## RbAcTa2O7 (rubidium actinium tantalum oxide) [P4/mmm, #123]
hybrid DFT (HSE06) results
calculated lowest direct bandgap: 4.16 eV
calculated SOC-corrected band gap: 3.84 eV